Computed values

r2SCAN+rVV10 run on (100) slab in vacuum with 8 cation layers cleaved from bulk rock-salt MgO (space group Fm-3m), bare (remark: not checked against measurements) finished: average metal–oxygen bond distance for surface O bonded to 5 cations = 2.10 Å, mean Bader charge qB of μ_5-O at the surface = -1.68 e